First-principles data

Calculations on an isolated ZnO(0001) slab of 6 cation planes built from the P6_3mc wurtzite phase (2×2 cell, with 1 × (F⁻ added on the positive face and H⁺ added on the negative face) per 36 Å² cell) with r2SCAN on r2SCAN+rVV10 geometries (remark: not checked against measurements; unsure, as the film's gap is nearly or fully closed in r2SCAN+rVV10; sensitive to the arrangement of H) yield a ΔE_vac (P+ surface minus P− surface) of -2.48 eV.